Calculated properties

Within PET-OMat-S (machine-learned potential), ZrMnC (I-4m2, no. 119) is found to have a cell volume per atom of 14 Å³/atom.
ScInN2 (P-3m1, no. 164) was studied in PET-OMat-S (machine-learned potential), where its arithmetic mean of the Voigt and Reuss shear moduli equals 111.1 GPa, its E_VRH equals 275.6 GPa, its elastic stiffness coefficient c11 equals 346.3 GPa, its elastic stiffness coefficient c12 equals 101.6 GPa, its elastic stiffness coefficient c13 equals 86.34 GPa and its elastic stiffness coefficient c33 equals 350.7 GPa.
When unstrained TiBr4 (cubic, Pa-3) is measured, the density is 3.38 g/cm³ (X-ray diffraction). Within r2SCAN+D3(BJ), TiBr4 (C2/c, no. 15) (biaxial ε∥ = -2.4%, (001) plane) is found to have an a-axis lattice constant of 11.98 Å, a b of 7.358 Å, a c lattice constant of 6.384 Å, a mass density of 4.336 g/cm^3, an average distance from each atom to its closest neighbor of 2.414 Å and a shortest bond length from Ti to its first coordination sphere of 2.340 Å.
Within GGA-PBE, CoNi4Si10 (I4/mmm) (+1% biaxial strain in the (001) plane) is found to have a density of electronic states g(E) within roughly 0.4 eV on either side of the Fermi level of 0.252 states/eV per atom, a strain energy Es of 1.043 meV atom⁻¹ and an average in-plane stress (tensile positive) of 1.463 GPa.